Simulation summary

formula & space group & case & expt. & functional & remark & result \\
\hline
orthorhombic Sc$_{3}$Rh (001) surface & Pnma, no. 62 & 9.0-Å-thick slab & bulk Sc3Rh (phase not stated): band gap 0 eV (a metal, no gap) & HSE06 & - & computed band gap 0.00 eV \\
SnS$_{2}$ (tin disulfide) & - & ultrathin sheet & - & r2SCAN & - & IP 7.12 eV \\
tetragonal Ta$_{4}$AlSi (100) surface & I422, no. 97 & 9.3-Å-thick slab & - & SOGGA & doubtful: it includes the strain energy of another functional's geometry & surface formation energy 3.22 J m-2 \\
In2Te5 & C2/m & sheet, 1 layer & - & r²SCAN+D3(BJ)-ATM & - & IP 5.21 eV \\